DFT results

| compound | symmetry | system | theory | mean Zr–neighbor distance (4 nearest neighbors) [Å] |
|---|---|---|---|---|
| ordered Hf0.5Zr0.5O2 | Pmmn, no. 59 | 2 + 2 superlattice | r2SCAN meta-GGA | 2.070 |